Computed values

Formula  Space group  System  Functional  Remark  Formation energy relative to that of H's most stable site (extreme Al-rich limit, where a native defect costs no energy) [eV]  Formation energy relative to that of H's most stable site (extreme Sc-rich limit, where a native defect costs no energy) [eV]  Formation energy relative to that of H's most stable site (chemical potentials midway between their two extremes) [eV]
Al3Sc  Pm-3m  interstitial H next to a vacancy of Sc, in a hole beside the vacant site  r2SCAN meta-GGA  not checked against measurements  0.00  2.46  1.16